1. Sc2RhIn8 intermetallic (P4/mmm): DFT-r2SCAN density ρ 7.59 g cm⁻³, ΔE vs. competing phases -1 meV/atom, atomisation energy per atom 3.41 eV/atom, density of states at the Fermi energy 0.35 per eV per atom
2. CuHgInI6 (C2): r2SCAN+rVV10 net magnetization 0.00 μ_B/atom
3. Ba2ZrSnO6 (barium zirconium tin oxide) (Fm-3m): DFT-HSE06 ΔEf -2.86 eV/atom
4. Ni3Fe2Te2O12 (C2): DFT-r2SCAN net magnetization 0.00 μ_B/atom
5. NaCrTi2O6 (Cm): r2SCAN+U V/N 12.9 Å3/atom
6. HgIBr (P212121): r2SCAN+rVV10 net magnetization 0.00 μ_B/atom
7. RbTaOF4 (Immm): r2SCAN+rVV10 density ρ 4.24 g cm⁻³, atomisation energy per atom 5.62 eV/atom
8. EuFe2As2 (europium iron arsenide) (I4/mmm): DFT-r2SCAN density ρ 7.19 g cm⁻³, ΔE vs. competing phases -55 meV/atom, atomisation energy per atom 4.10 eV/atom, density of states at the Fermi energy 0.23 per eV per atom
9. chalcopyrite Ga2AsP: DFT-r2SCAN net magnetization 0.00 μ_B/atom
10. TcMnIr2 (Pmma): DFT-PBEsol V/N 13.3 Å3/atom
11. Ba3Mn4Rh2As6 (I4/mmm): DFT-r2SCAN V/N 22.7 Å3/atom
12. TiC2 (titanium carbide) (P6/mmm): DFT-PBE net magnetization 0.00 μ_B/atom
13. LiLa(CO3)2 (C2/c): r2SCAN+rVV10 shear elastic modulus 37 GPa, E 99 GPa
14. beta-CrO(OH) (Pmn21): r2SCAN+U density ρ 4.51 g cm⁻³; vs expt.: CrO(OH) (bracewellite, Pnma): density = 4.47 g/cm³ (single crystal)
15. Sc2PtSi2 (scandium platinum silicide) (C2/m): DFT-r2SCAN ΔEf -1.09 eV/atom
16. TaBe2 (Fd-3m): DFT-r2SCAN net magnetization 0.00 μ_B/atom
17. HAsO3 (P1): r2SCAN+rVV10 computed minimum direct band gap 3.60 eV
18. KLiSc2Se4 (potassium lithium scandium selenide) (R-3m): r2SCAN+rVV10 density ρ 4.09 g cm⁻³, ΔE vs. competing phases 5 meV/atom, atomisation energy per atom 4.58 eV/atom
19. RhNbO4 (rhodium niobium oxide) (P-421m): DFT-r2SCAN net magnetization 0.00 μ_B/atom
20. Mn3CP (I4/mcm): DFT-r2SCAN V/N 11.3 Å3/atom
21. LiAuCl2 (R-3m): DFT-r2SCAN ΔEf -1.18 eV/atom
22. Ba2AuO2I (R-3m): DFT-HSE06 net magnetization 0.00 μ_B/atom
23. RbK2AlF6 (rubidium potassium aluminum fluoride) (Fm-3m): DFT-r2SCAN mean energy of the filled rubidium p states -6.65 eV, offset of the lower fluorine p-band edge above the upper rubidium p-band edge 2.10 eV
24. K3Ni2Cl2F5 (I4/mmm): DFT-r2SCAN highest magnetic moment on any atom 1.66 Bohr magnetons, magnetisation μ0M 0.00 T, energy gain of the FM state over the most stable alternative spin configuration -85 meV per magnetic atom